interstitial Mo atom in organosilicate glass (SiCOH) with CH3:Si = 1:1, net charge 0, mean of the cells | HSE06 on r2SCAN geometries (remark: not checked against measurements; the glass is a bond-switching model; charge or spin leaves the guest in some cells; an electronic state is unsure; a lower path may be missing) | overall barrier to travel 10 Å from the most stable position 2.92 eV
Li_i in amorphous Ga2O3, net charge +1, mean of the cells | r2SCAN+rVV10 on r2SCAN geometries (remark: not checked against measurements; a learned potential made the glass) | overall barrier to travel 10 Å from the most stable position 1.86 eV
Ni_i in amorphous Si3N4, net charge 0, mean of the cells | DD-PBE0 on r2SCAN geometries (remark: not checked against measurements; a learned potential made the glass; charge or spin leaves the guest in some cells; the guest binds to a flaw of the glass in some cells) | overall barrier to travel 10 Å from the most stable position 2.47 eV
extra Mo atom in amorphous SiOₓ with x = 1.5, net charge 0, mean of the cells | DD-PBE0 on r2SCAN geometries (remark: not checked against measurements; the glass is a bond-switching model; an electronic state is unsure) | overall barrier to travel 10 Å from the most stable position 4.20 eV
interstitial Cd in a-SiN:H with 20 at.% H, net charge 0, mean of the cells | r²SCAN (remark: not checked against measurements; the glass is a bond-switching model; a lower path may be missing) | overall barrier to travel 10 Å from the most stable position 2.67 eV
extra Cu atom in fluorosilicate glass (SiOF) with 7% F, net charge 0, mean of the cells | PBEsol on r2SCAN geometries (remark: not checked against measurements; the glass is a bond-switching model) | overall barrier to travel 10 Å from the most stable position 0.29 eV
Ru_i in amorphous MgSiO3, net charge +1, mean of the cells | r²SCAN (remark: not checked against measurements; a learned potential made the glass; a lower path may be missing) | overall barrier to travel 10 Å from the most stable position 2.12 eV
amorphous SiO2 with one OH group to six Si, containing one interstitial Li atom, net charge +1, mean of the cells | PBEsol on r2SCAN geometries (remark: not checked against measurements; the glass is a bond-switching model) | overall barrier to travel 10 Å from the most stable position 0.73 eV